Formula; System; Theory; Remark; Result
splitting of surface-bound SiH into adsorbed hydrogen and silicon atoms on Mo(111); -; optB88-vdW//rev-vdW-DF2; not checked against measurements; ΔrE for separately adsorbed species -0.44 eV
Ru(0001) (clean surface); "reaction [C4H9O3P]H* + HfCp(NMe2)3 → [C4H9O3P]Hf(C5H5)(NMe2)2* + HNMe2 (HfCp(NMe2)3 = (cyclopentadienyl)tris(dimethylamido)hafnium) at a full inhibitor layer of butylphosphonic acid (bound by BuPO3H2 → PC4H10O3* + ½ H2; 5.7 per nm²), less one molecule per cell,, 1.57 nm² surface unit cell"; r2SCAN+rVV10; "not checked against measurements; a spectator ligand has slipped on or left its metal; the reference layer relaxed to a lower form"; ΔE, separated reactants → adsorbed products 1.32 eV